DFT results

When Sn2Mo2Se7S (Pm) is calculated with MACE-MPA-0 (machine-learned potential) (remark: doubtful: it includes the strain energy of another functional's geometry), the mixing energy relative to SnMoSe4 and SnMoS4 in the P21/m structure is 18.12 meV/atom.